GeTe (R3m) (polar rhombohedral structure, in shear on (10-11) along [-12-10], other stresses relaxed) was studied in r2SCAN, where its distance between the Ge-Te neighbours that the load stretches most (at 5.2% shear strain) equals 2.861 Å and its distance between the Ge-Te neighbours that the load stretches most (at 5.7% shear strain) equals 2.900 Å.